First-principles data

We ran r2SCAN+rVV10 on the reaction O-H* + Ru(EtCp)(NC4H4) → O-Ru(EtCp)* + pyrrole (Ru(EtCp)(NC4H4) = (ethylcyclopentadienyl)(pyrrolyl)ruthenium) at a full inhibitor layer of (dimethylamino)trimethylsilane (bound by SiMe3(NMe2) + H* → SiC3H9* + C2H7N; 2.8 per nm²), less one molecule per cell, on amorphous SiO2 with 4.1 OH per nm² (1.45 nm² cell) (remark: not checked against measurements; one patch of a glass that a learned potential made; the slab has a lower form) and found that its adsorbed-product state energy with respect to the isolated reactants is -0.20 eV and its reaction energy from the separated reactants to the separated products is 1.08 eV.

We ran r2SCAN+rVV10 on the reaction O-H* + HfCp(NMe2)3 → O-Hf(C5H5)(NMe2)2* + HNMe2 (HfCp(NMe2)3 = (cyclopentadienyl)tris(dimethylamido)hafnium) at a full inhibitor layer of 1,2,4-triazole (bound by triazole + OH* → C2H2N3* + H2O; 4.2 per nm²) on amorphous HfO2 surface with an OH density of 6.7 nm⁻² (slab cell with a surface area of 1.19 nm²) (remark: not checked against measurements; a surface atom is drawn up, over an unknown barrier; one patch of a glass that a learned potential made) and found that its adsorbed-product state energy with respect to the isolated reactants is -0.30 eV and its reaction energy from the separated reactants to the separated products is 0.25 eV.

When the reaction O-H* + Zr(NMe2)4 → O-Zr(NMe2)3* + HNMe2 (with further changes of bonds; Zr(NMe2)4 = tetrakis(dimethylamido)zirconium) on TiN(111), with a full layer of O in the places of the next N, and H on one O in three (0.93 nm² cell) is calculated with rev-vdW-DF2//r2SCAN+rVV10 (remark: not checked against measurements; other bonds change too), the reaction energy from the separated reactants to the separated products is -3.00 eV.

We ran rev-vdW-DF2//r2SCAN+rVV10 on the reaction O-H* + Ru(EtCp)2 → O-Ru(EtCp)* + EtCpH (Ru(EtCp)2 = bis(ethylcyclopentadienyl)ruthenium) at a full inhibitor layer of bis(dimethylamino)dimethylsilane (bound by SiMe2(NMe2)2 + H* → SiC4H12N* + C2H7N; 2.0 per nm²) on amorphous MoO3 with 4.1 OH/nm² (model of the native oxide on Mo) (slab cell with a surface area of 1.46 nm²) (remark: not checked against measurements; a spectator ligand has slipped on or left its metal; one patch of a glass that a learned potential made) and found that its adsorbed-product state energy with respect to the isolated reactants is 1.77 eV.

When the reaction [C6H6N]* + HfCl4 → Cl* + [C6H6N]HfCl3* at a full inhibitor layer of aniline (bound by aniline → C6H6N* + ½ H2; 3.5 per nm²), less one molecule per cell, on (110)-oriented W with a (2×1) superstructure of O in threefold hollows (one O per two surface W atoms) (slab cell with a surface area of 1.70 nm²) is calculated with r2SCAN+rVV10 (remark: not checked against measurements; other bonds change too), the adsorbed-product state energy with respect to the isolated reactants is -1.89 eV and the reaction energy from the separated reactants to the separated products is 0.69 eV.

When the reaction Ru(tmm)(CO)3 → Ru(CO)3* + tmm* (Ru(tmm)(CO)3 = tricarbonyl(trimethylenemethane)ruthenium) at a full inhibitor layer of 1,3-diisopropylimidazol-2-ylidene (bound by IiPr → IiPr*; 1.3 per nm²) on bare Cu(111) (1.48 nm² cell) is calculated with optB88-vdW//r2SCAN+rVV10 (remark: not checked against measurements), the adsorbed-product state energy with respect to the isolated reactants is -0.19 eV.

When the reaction C3H8ClSi* → CH2* + C2H6ClSi* at a full inhibitor layer of chlorotrimethylsilane (bound by SiMe3Cl → SiC3H8Cl* + ½ H2; 2.5 per nm²) on bare (0001) face of ruthenium (slab cell with a surface area of 1.57 nm²) is calculated with rev-vdW-DF2//r2SCAN+rVV10 (remark: r2SCAN+rVV10 missed its lab check on layers' densities and losses; some of the layer's molecules broke further as it was packed; the products may lie far above their lowest places), the ΔE_rxn (adsorbed products) is -0.29 eV.

When the reaction [C6H13S]* + MoO2Cl2 → Cl* + [C6H13S]MoO2Cl* at a full inhibitor layer of hexanethiol (bound by HexSH → C6H13S* + ½ H2; 5.9 per nm²), less one molecule per cell, on bare (110) face of molybdenum (slab cell with a surface area of 1.54 nm²) is calculated with optB88-vdW//r2SCAN+rVV10 (remark: not checked against measurements; other bonds change too; the reference layer relaxed to a lower form), the adsorbed-product state energy with respect to the isolated reactants is -3.23 eV and the reaction energy from the separated reactants to the separated products is 1.85 eV.

We ran ωB97M-V//r2SCAN+rVV10 on the reaction CCTBA → Co2(CO)5(C6H10)* + CO (CCTBA = dicobalt hexacarbonyl tert-butylacetylene) on amorphous Si3N4 with surface densities of 4.3 NH2 and 4.3 NH per nm² (slab cell with a surface area of 1.16 nm²) (remark: not checked against measurements; its edge-sharing tetrahedra may be unusually reactive; its electronic state is in doubt; one patch of a glass that a learned potential made; the reference surface relaxed to a lower form; the slab has a lower form) and found that its adsorbed-product state energy with respect to the isolated reactants is -0.38 eV, its reaction energy from the separated reactants to the separated products is -0.13 eV and its energy of desorption of the volatile product is 0.25 eV.

We ran optB88-vdW//r2SCAN+rVV10 on the reaction O-[C8H11O2Si]* + MoCl5 → O-MoCl4* + [C8H11O2Si]Cl at a full inhibitor layer of trimethoxy(phenyl)silane (bound by SiPh(OMe)3 + H* → SiC8H11O2* + CH4O; 1.8 per nm²), less one molecule per cell, on amorphous Al2O3 with 7.2 OH per nm² (1.11 nm² cell) (remark: not checked against measurements; one patch of a glass that a learned potential made; the slab has a lower form) and found that its adsorbed-product state energy with respect to the isolated reactants is -2.25 eV and its reaction energy from the separated reactants to the separated products is -0.18 eV.